Simulation summary

- Zn3WN4 [Pmn21], under biaxial strain of -2.4% in the (100) plane: DFT (PBEsol) mean atomic volume 11.8 Å^3/atom
- NaLaTe2 [R-3m]: DFT (PBEsol) conduction-band effective mass 0.46 m₀